InP(110) surface carrying 4.1 adsorbed bromine atoms per nm², with no adsorbates beforehand, 1.47 nm² cell / HSE06//r2SCAN+rVV10 (remark: a rebuilt layer, which a real surface needn't reach; r2SCAN+rVV10 missed its lab check on level shifts) / shift of the vacuum level from the unmodified surface, relative to the potential deep in the slab 1.08 eV
dissociation of adsorbed Si2Cl6 into 2 adsorbed SiCl3 on the Si-terminated NbSi2(10-12) surface precovered with 13.7 Si per nm², 1.53 nm² cell / RPBE//rev-vdW-DF2 (remark: the layer has a lower arrangement that the search missed; DFT didn't follow the whole path) / TS energy vs. gas-phase reactant 1.34 eV
hexagonal TaB2 (tantalum diboride) (space group P6/mmm), ruthenium diffusion by exchange with a vacancy, on Ta's site, paired with a vacancy of Ta / RPBE on r2SCAN geometries (remark: not checked against measurements; activation energies built on it missed their lab check) / barrier to migration parallel to the (001) plane 4.59 eV / upper bound on the 3D migration barrier 7.34 eV / E_saddle,max (solute hops) − E_min (solute–vacancy pair) 2.57 eV
Mo(110) + 0.5 ML O (3-fold hollow, 2×1), one impact of a neutral 50 eV Ar atom, incident along the normal, on a line that passes 0.97 Å from Mo 0.1 Å below the top and 1.70 Å from Mo at the top, slab at 0 K / PBEsol molecular dynamics (remark: not checked against measurements; one trajectory, not a mean) / Ar projectile depth at deepest penetration (from the topmost host atom, positive downward) -0.28 Å / peak recoil energy among slab atoms 14.35 eV
reaction Ru(C2H5)Cp(CO)2* → Ru(C2H5)(CO)2* + (Cp)* on Ru(10-15) precovered with 8.9 CO per nm², 1.69 nm² cell / harmonic transition-state theory on RPBE//rev-vdW-DF2 (remark: the barrier may be far too high, as the path may not begin at the reactant's lowest pose; any barrier to entering the layer is left out; DFT didn't follow the whole path; may be too fast, as any rise to the separated fragments isn't counted) / log10 γ (reaction probability per gas-phase collision with the surface, no blocking by the layer, 300 °C) -42.7
rearranged NH2/NH-functionalized a-Si3N4 surface, one impact of a neutral 5 eV H atom, incident along the normal, aimed at a point 0.1 Å from the highest Si atom, on a line that passes 0.60 Å from H 0.7 Å above the top and 0.66 Å from N at the top, slab at 0 K, at the moment of the greatest force on the projectile / PBEsol on r2SCAN geometries (remark: not checked against measurements; one trajectory, not a mean; a learned potential made the glass) / potential energy relative to the slab at rest and the projectile at infinity 2.00 eV
GaN (gallium nitride), platinum interstitial defect, charge +1, spin 1/2, about C1 symmetry, nucleus: Ga with 4 N at 1.89 to 2.10 Å and 1 Pt at 2.45 Å, 2.45 Å from the atom with the most spin / DD-PBE0 on HSE06 geometries (remark: the isotropic part lacks core polarization) / ⁶⁹Ga isotropic hyperfine coupling -89.7 MHz / Ga-69 dipolar hyperfine constant A_dip (A∥ = A_iso + 2A_dip) 2.99 MHz
Ga-Zn-O in the amorphous phase (Ga:Zn at. ratio 1:5), Zn atom (neighbours O at 1.93, 1.95 and 1.98 Å; H at 1.67 Å; nearest metal Zn at 2.55 Å; 1.67 Å from the defect) at an O vacancy holding one H (charge +1; as H on metal; the missing O was bonded to 5 Zn; nearest metals Zn at 2.1 Å, Zn at 2.1 Å, Zn at 2.4 Å, Zn at 2.4 Å and Zn at 2.8 Å) / r2SCAN ΔSCF (remark: not checked against measurements; a learned potential made the glass; without the cell's charged background, about 0.2 eV higher per unit of positive charge) / Zn 2p chemical shift in binding energy, referenced to the average of all Zn sites in the defect-free film 0.50 eV